Tl2YAcSe4 [P2/m, No. 10]; r2SCAN+rVV10; m*_DOS (electrons): 1.3 m₀; effective DOS Nc (T = 300 K): 3.6e+19 per cm³; splitting between the lowest and second-lowest conduction bands: 0.06 eV; valence-band hole effective mass: 0.32 m₀; mdh*: 0.33 m₀; effective density of states for holes at T = 300 K: 4.8e+18 per cm³
Li3Sm2DyS6 [C2/m, No. 12]; r²SCAN; m*_DOS (electrons): 1.2 m₀; effective DOS Nc (T = 300 K): 3.2e+19 per cm³; splitting between the lowest and second-lowest conduction bands: 0.60 eV; valence-band hole effective mass: 0.97 m₀; mdh*: 2.5 m₀; effective density of states for holes at T = 300 K: 9.8e+19 per cm³
BaSr2WN4 [Pmn2_1, No. 31]; r²SCAN; m*_DOS (electrons): 0.90 m₀; effective DOS Nc (T = 300 K): 2.1e+19 per cm³; splitting between the lowest and second-lowest conduction bands: 0.25 eV; valence-band hole effective mass: 2.4 m₀; mdh*: 3.5 m₀; effective density of states for holes at T = 300 K: 1.6e+20 per cm³
Ba2Al6O11 [Pnnm, No. 58]; r²SCAN; m*_DOS (electrons): 0.43 m₀; effective DOS Nc (T = 300 K): 7.1e+18 per cm³; splitting between the lowest and second-lowest conduction bands: 0.13 eV; valence-band hole effective mass: 27 m₀; mdh*: 12 m₀; effective density of states for holes at T = 300 K: 1e+21 per cm³
AgF3 [P6122]; r²SCAN; m*_DOS (electrons): 3.2 m₀; effective DOS Nc (T = 300 K): 1.5e+20 per cm³; splitting between the lowest and second-lowest conduction bands: 0.07 eV; valence-band hole effective mass: 1.8 m₀; mdh*: 2.4 m₀; effective density of states for holes at T = 300 K: 9.4e+19 per cm³
Mn3Fe2O8 [C2/m, No. 12]; r2SCAN+U; m*_DOS (electrons): 2.4 m₀; effective DOS Nc (T = 300 K): 9.4e+19 per cm³; spacing of the two lowest conduction bands in the spin channel of the CBM: 0.14 eV; energy of the opposite-spin conduction band minimum above the CBM: 0.53 eV; valence-band hole effective mass: 3.1 m₀; mdh*: 4.1 m₀
CsCaCrCl6 [P312]; r2SCAN+U+rVV10; m*_DOS (electrons): 9.8 m₀; effective DOS Nc (T = 300 K): 7.7e+20 per cm³; spacing of the two lowest conduction bands in the spin channel of the CBM: 0.00 eV; energy of the opposite-spin conduction band minimum above the CBM: 1.34 eV; valence-band hole effective mass: 15 m₀; mdh*: 7.6 m₀
K3Ca2NpO6 [C2/m, No. 12]; r²SCAN; m*_DOS (electrons): 7.7 m₀; effective DOS Nc (T = 300 K): 5.3e+20 per cm³; spacing of the two lowest conduction bands in the spin channel of the CBM: 0.01 eV; energy of the opposite-spin conduction band minimum above the CBM: 0.49 eV; valence-band hole effective mass: 30 m₀; mdh*: 12 m₀
MgS [R3m]; r²SCAN; m*_DOS (electrons): 0.28 m₀; effective DOS Nc (T = 300 K): 3.7e+18 per cm³; splitting between the lowest and second-lowest conduction bands: 0.84 eV; valence-band hole effective mass: 1.5 m₀; mdh*: 2.1 m₀; effective density of states for holes at T = 300 K: 7.4e+19 per cm³
CsCdAs [P4/nmm]; r2SCAN+rVV10; m*_DOS (electrons): 0.34 m₀; effective DOS Nc (T = 300 K): 5e+18 per cm³; splitting between the lowest and second-lowest conduction bands: 0.45 eV; valence-band hole effective mass: 0.49 m₀; mdh*: 1.5 m₀; effective density of states for holes at T = 300 K: 4.4e+19 per cm³
Rb4CdCl6 [R-3c, No. 167]; r2SCAN+rVV10; m*_DOS (electrons): 0.50 m₀; effective DOS Nc (T = 300 K): 8.9e+18 per cm³; splitting between the lowest and second-lowest conduction bands: 0.74 eV; valence-band hole effective mass: 8.2 m₀; mdh*: 13 m₀; effective density of states for holes at T = 300 K: 1.2e+21 per cm³
NiRhTaO6 [P4_2nm, No. 102]; r2SCAN+U; m*_DOS (electrons): 12 m₀; effective DOS Nc (T = 300 K): 1e+21 per cm³; spacing of the two lowest conduction bands in the spin channel of the CBM: 0.00 eV; valence-band hole effective mass: 3.9 m₀; mdh*: 9.1 m₀; effective density of states for holes at T = 300 K: 6.9e+20 per cm³